Calculated properties

Task: estimate the LDA on rescaled PBEsol geometries result for a foreign Co atom on the (111) crystal face of cubic Cu in Fm-3m, cubic (unreconstructed (332) vicinal face, close-packed B ledges with triangular microfacets, 11.7 Å terraces, Co(ad) in an hcp hollow on the terrace, one per 7.6 Å of ledge).
Answer: local magnetic moment on Co 1.8 Bohr magnetons

Q: What does LDA on rescaled PBEsol geometries give for a foreign Co atom on the (0001) crystal face of hexagonal Ru in P6₃/mmc, hexagonal (dense-packed B step with triangular microfacets, non-reconstructed (01-19) vicinal with an A-B-A-B step sequence and 10.5 Å mean step spacing, Co_Ru substitution at the step edge, one every 8.1 Å of step)?
A: The local magnetic moment on Co is 0.9 Bohr magnetons.